At the PBE0-D3(BJ)//ωB97X-D3(BJ) level, the gas-phase dissociative electron attachment e⁻ + TaCl4(OtBu) → TaCl3(OtBu) + Cl⁻ (remark: not checked against measurements) shows a reaction threshold energy from thermochemistry at 0 K of 0.41 eV.
At the DFT (r2SCAN) level, Ru_i in amorphous Ta50N32O18 (largest interstitial voids as initial sites, relaxed, arithmetic mean over sites) (remark: not checked against measurements; a learned potential made the glass; the glass settled further at some sites) shows a heat of solution relative to bulk Ru of 0.54 eV.
At the harmonic transition-state theory on optB88-vdW//rev-vdW-DF2 level, NbF4(a) → NbF3(a) + F(a) on the Si-terminated (10-12) face of NbSi2 (remark: the same calculation in rev-vdW-DF2 missed its lab check on barriers; the surface itself rearranges) shows a decadic logarithm of the forward rate coefficient in s⁻¹ at 200 °C of 7.6, a decadic logarithm of the forward rate coefficient in s⁻¹ at 300 °C of 8.4, a decadic logarithm of the forward rate coefficient in s⁻¹ at 400 °C of 9.0 and a log10 of the reverse rate coefficient in s⁻¹ per surface site at 300 °C, for unit coverages of the reacting species of 7.2.
At the LAK with a full core hole on r²SCAN geometries level, an O atom (neighbours Ga at 1.82 Å (which has 4 O), In at 2.14 Å (5 O), In at 2.19 Å (5 O)) in amorphous In-Ga oxide (In:Ga = 3:1) (defect-free, quenched sample 3, 1 eV broadening, energy scale calibrated to ZnO's measured peak) (remark: such values missed their lab check; a learned potential made the glass) shows an oxygen K-edge photoabsorption onset (defined by σ reaching 0.25 Mb) of 531.65 eV, a centroid energy of the O K-edge absorption spectrum between 528 and 548 eV of 538.53 eV, a photon energy of the 1st of 3 absorption maxima at the oxygen K edge of 533.8 eV, an absorption peak position E_peak at the O K edge (peak 2 of 3) of 538.1 eV and an energy position of peak 3 of 3 in the O K-edge absorption spectrum of 541.0 eV.
At the r²SCAN+rVV10 level, the etch step *AuF2 + *F → AuF3(g) (the Au is an adatom, and takes F from the terrace) on Au(111) with 7.7 F per nm² on its terrace (1.16 nm² cell) (remark: not checked against measurements; a higher saddle may lie on the way; a lower path may exist) shows a largest cumulative energy rise from any state to a later one on the reaction and desorption pathway of 2.35 eV.
At the r²SCAN+rVV10//rev-vdW-DF2 level, the reaction Ru(chd)(CO)3* + O* → Ru(chd)(CO)2* + CO2* on Ru(0001) (chd: 1,3-cyclohexadiene) (remark: the same calculation in rev-vdW-DF2 missed its lab check; only an estimate, as no saddle converged) shows a ΔE‡ from the separately adsorbed reactants of 1.76 eV.
According to r²SCAN+rVV10, MoCl5 adsorbed on bare cubic TaN(100), distorted (coverage 0.65 per nm², intact) (remark: the thin slab distorts; the surface is metastable, as it has a lower form) has a net Bader charge of the adsorbate of -1.62 e, a change in surface work function due to the adsorbate of 1.50 eV and an absolute net spin population of the adsorbate from Hirshfeld analysis of 0.81 μB.
According to r²SCAN+rVV10 with spin–orbit coupling, In on B's site in free-standing monolayer h-BN (remark: such values missed their lab check) has a (0/-1) acceptor level above the valence band of 2.45 eV and a (0/-1) charge transition level relative to the vacuum level of -3.59 eV.
At the DFT (r2SCAN) level, the point defect As_{Si} in 3C-carborundum shows a Bader charge of the As atom in charge state +1 of 1.38 e.
At the scalar-relativistic r²SCAN level, an isolated He⁰–S⁰ atom pair (lowest-energy spin-unrestricted solution found) shows a ⟨S²⟩(R = 0.6 Å) of 0.00, a ⟨S²⟩(R = 0.7 Å) of 0.00, a ⟨S²⟩(R = 0.8 Å) of 0.00, a ⟨S²⟩(R = 0.9 Å) of 0.00, a ⟨S²⟩(R = 1 Å) of 0.00 and a ⟨S²⟩(R = 1.1 Å) of 0.00.
At the PBEsol + Boltzmann transport with a constant mean free path level, SrCu (No. 194) (crystal structure from r2SCAN) (remark: the same calculation in r2SCAN missed its lab check; without dispersion, so weakly bound layers or chains may lie too far apart) shows a 295 K Hall concentration (unsigned, from the mean Hall coefficient) of 2.20 ×10²² cm⁻³ and a μ_Hall/ℓ (T = 295 K, MFP ℓ in nm) of 1.39 cm² V⁻¹ s⁻¹.
At the r²SCAN+rVV10//rev-vdW-DF2 level, SiBrN(CH3)2* → SiN(CH3)2* + Br* on the Si-terminated tetragonal MoSi2(112) surface (remark: the same calculation in rev-vdW-DF2 missed its lab check) shows an activation energy from the adsorbed reactant of 0.37 eV.
At the rev-vdW-DF2 level, the Ir adatom on O/Ir(111) at a precoverage of 7.8 O per nm² (slab cell with a surface area of 1.03 nm²) (remark: this method missed its lab check on clean surfaces) shows a formation energy with solid elemental Ir as reference of 1.25 eV and an adsorption energy relative to that on the clean surface (positive = destabilized) of -0.58 eV.
At the r²SCAN molecular dynamics level, the recoil ejection of F from the surface of bare p(2×2) buckled-dimer (100) surface of silicon modified by adding 5.1 HF per square nanometer (1.18 nm² slab at 0 K, outermost F launched along the outward normal, 1 bond to substrate Si) (remark: this method missed its lab check on differences between elements' cohesive energies; from the kinematics of one elastic head-on hit from behind, so not a sputtering threshold) shows a minimum incident He ion energy to reach the recoil threshold of 13.3 eV, a minimum incident Ne ion energy to reach the recoil threshold of 7.66 eV, a minimum incident Ar ion energy to reach the recoil threshold of 8.76 eV, a minimum incident Kr ion energy to reach the recoil threshold of 12.7 eV, a minimum incident Xe ion energy to reach the recoil threshold of 17.3 eV and a knock-on threshold (incident electron energy) of 62.5 keV.
At the r²SCAN+rVV10 with HSE06 band edges level, the point defect Au_{Sn} in romarchite (tin(II) oxide) (remark: this method missed its lab check) shows an upper limit of the stable charge-state range of 0.00 e.
According to r²SCAN ΔSCF on r²SCAN+rVV10 geometries, an Al atom (in C2H5Al; bonded to C, and to 3 N of the surface) of the adsorbed product of the step N-H* + N-AlEt2* → (N)2AlEt* + C2H6 (earlier: AlEt3 monomer binds at N-H and loses Et as C2H6) on AlN(10-10) slab with each top Al terminated by a single NH2 and each top N by a single H (surface concentration Γ = 1.08 nm⁻²) (remark: not checked against measurements; the product may have lower forms) has an Al 2p3/2 core-level shift relative to Al bonded to 3 C in gas-phase AlEt3 of -1.43 eV, an initial-state part of the Al 2p3/2 shift (relative to Al bonded to 3 C in gaseous AlEt3) of -0.13 eV and a final-state (screening) part of the Al 2p3/2 shift (relative to Al bonded to 3 C in gaseous AlEt3) of -1.30 eV.